Q: What does r²SCAN give for Ca substituting for K in KCNS in Pbcm (25% Ca)?
A: The a-axis length is 6.547 angstrom, the b lattice parameter is 6.443 angstrom, the length of lattice vector c is 7.329 angstrom, the doped-site bond distance d_avg, averaged over the 4 nearest neighbours is 2.525 angstrom and the relative variation of the volume per atom is -7.543 %.

Task: estimate the GGA-PBE result for MgCdZn2S4 in P3m1, #156.
Answer: a-axis length 3.972 angstrom and length of lattice vector c 13.07 angstrom

Q: What does GGA-PBE give for In2GaN3 in Cmc2_1, #36?
A: The a-axis length is 10.39 angstrom, the b lattice parameter is 5.994 angstrom, the length of lattice vector c is 5.581 angstrom, the crystal density is 6.523 g/cm³, the average nearest-neighbor distance is 2.043 angstrom and the minimum nearest-neighbour distance is 1.973 angstrom.

Task: estimate the PBE+D3(BJ) result for a S-on-Se substitution in MoSeTe in P6_3mc, #186 (substituted fraction x = 1/8).
Answer: a-axis length 3.377 angstrom, length of lattice vector c 13.13 angstrom, doped-site bond distance d_avg, averaged over the 3 nearest neighbours 2.415 angstrom and relative variation of the volume per atom -0.782 %

Task: estimate the GGA-PBE result for a Sn-on-Nb substitution in B-Nb2O5 in C2/c, #15 (substituted fraction x = 1/8).
Answer: a-axis length 13.02 angstrom, b lattice parameter 4.933 angstrom, length of lattice vector c 5.650 angstrom, doped-site bond distance d_avg, averaged over the 6 nearest neighbours 2.081 angstrom and relative variation of the volume per atom 1.362 %

Q: What does GGA-PBEsol give for a Sb-on-Si substitution in B27 TiSi (doped with 25% antimony)?
A: The a-axis length is 6.694 angstrom, the b lattice parameter is 3.720 angstrom, the length of lattice vector c is 5.080 angstrom, the doped-site bond distance d_avg, averaged over the 9 nearest neighbours is 2.744 angstrom and the relative variation of the volume per atom is 9.090 %.

Q: What does GGA-PBE give for a sheet of ZrTaSnS6?
A: The a-axis length is 3.582 angstrom, the b lattice parameter is 19.18 angstrom, the average nearest-neighbor distance is 2.513 angstrom, the vertical height h between the lowest and highest atoms is 3.006 angstrom and the avg. distance from S to its 3 NNs is 2.561 angstrom.

Task: estimate the GGA-PBE result for In2AsSb in P-4m2, #115.
Answer: a-axis length 4.532 angstrom, length of lattice vector c 6.424 angstrom, crystal density 5.367 g/cm³, average nearest-neighbor distance 2.748 angstrom and avg. distance from In to its 4 NNs 2.779 angstrom

Task: estimate the r²SCAN result for Pb substituting for Hf in HfZrN2 in Pmma (25% Pb).
Answer: a-axis length 5.535 angstrom, b lattice parameter 3.225 angstrom, length of lattice vector c 5.585 angstrom, doped-site bond distance d_avg, averaged over the 6 nearest neighbours 2.515 angstrom and relative variation of the volume per atom 5.738 %

Q: What does GGA-PBEsol give for a Ga-on-Si substitution (site 4 of 5) in Sn5Ge2Si5 in Pmm2, #25 (substituted fraction x = 1/10)?
A: The a-axis length is 4.167 angstrom, the b lattice parameter is 4.178 angstrom, the length of lattice vector c is 18.05 angstrom, the doped-site bond distance d_avg, averaged over the 4 nearest neighbours is 2.530 angstrom and the relative variation of the volume per atom is 0.482 %.

Q: What does GGA-PBE give for a Zn-on-Ga substitution in GaAlB2N4 in P3m1, #156 (substituted fraction x = 1/4)?
A: The a-axis length is 2.869 angstrom, the length of lattice vector c is 9.580 angstrom, the doped-site bond distance d_avg, averaged over the 4 nearest neighbours is 1.934 angstrom and the relative variation of the volume per atom is -0.390 %.

Task: estimate the GGA-PBEsol result for a S-on-N substitution in InBNSb in R3m, #160 (substituted fraction x = 1/7).
Answer: a-axis length 3.672 angstrom, length of lattice vector c 18.20 angstrom, mean nearest-neighbor distance dNN of the dopant site 1.928 angstrom and relative variation of the volume per atom 3.707 %